{"formula": "tetragonal TiPb9O11", "sg": "P4", "xc": "r2SCAN with spin–orbit coupling", "undoped conductivity over relaxation time (a, 900 K) [×10¹⁸ per Ω m s]": 5.9e-05, "undoped conductivity over relaxation time (c, 900 K) [×10¹⁸ per Ω m s]": 5.9e-05}
{"formula": "monoclinic ZrTl2S3", "sg": "P2_1/m", "xc": "HSE06 with spin–orbit coupling", "undoped conductivity over relaxation time (600 K) [×10¹⁸ per Ω m s]": 2.1e-05}
{"formula": "orthorhombic antimony selenide", "xc": "HSE06 with spin–orbit coupling", "undoped conductivity over relaxation time (a, 600 K) [×10¹⁸ per Ω m s]": 6.3e-06, "undoped conductivity over relaxation time (b, 600 K) [×10¹⁸ per Ω m s]": 8.5e-05, "undoped conductivity over relaxation time (c, 600 K) [×10¹⁸ per Ω m s]": 3.5e-05}
{"formula": "PbCl2-type thorium disulfide", "sg": "Pnma", "xc": "r2SCAN with spin–orbit coupling", "undoped conductivity over relaxation time (600 K) [×10¹⁸ per Ω m s]": 7.9e-06}
{"formula": "monoclinic GaLa2N3", "sg": "C2/c", "xc": "r2SCAN with spin–orbit coupling", "undoped conductivity over relaxation time (900 K) [×10¹⁸ per Ω m s]": 2.4e-05}
{"formula": "Ag3SbS4", "sg": "Pmn21", "xc": "HSE06 with spin–orbit coupling", "undoped conductivity over relaxation time (a, 600 K) [×10¹⁸ per Ω m s]": 3.9e-05, "undoped conductivity over relaxation time (b, 600 K) [×10¹⁸ per Ω m s]": 3.4e-05, "undoped conductivity over relaxation time (c, 600 K) [×10¹⁸ per Ω m s]": 3.6e-05}
{"formula": "hexagonal cadmium sulfide", "sg": "P6_3mc", "xc": "r2SCAN with spin–orbit coupling", "undoped conductivity over relaxation time (c, 900 K) [×10¹⁸ per Ω m s]": 0.00034}
{"formula": "rhombohedral MgCaTe2", "sg": "R-3m", "xc": "HSE06 with spin–orbit coupling", "undoped conductivity over relaxation time (900 K) [×10¹⁸ per Ω m s]": 1.4e-05}
{"formula": "monoclinic ordered BeSnAs0.5P1.5", "sg": "C2", "xc": "HSE06 with spin–orbit coupling", "undoped conductivity over relaxation time (900 K) [×10¹⁸ per Ω m s]": 0.00097}
{"formula": "tetragonal AgBaSF", "sg": "P4/nmm", "xc": "r2SCAN with spin–orbit coupling", "undoped conductivity over relaxation time (900 K) [×10¹⁸ per Ω m s]": 5.7e-05}
{"formula": "orthorhombic AgLaSrTe2S", "sg": "Cmcm", "xc": "HSE06 with spin–orbit coupling", "undoped conductivity over relaxation time (600 K) [×10¹⁸ per Ω m s]": 6.6e-06}
{"formula": "monoclinic hafnium trisulfide", "sg": "P2_1/m", "xc": "HSE06 with spin–orbit coupling", "undoped conductivity over relaxation time (900 K) [×10¹⁸ per Ω m s]": 6.5e-05}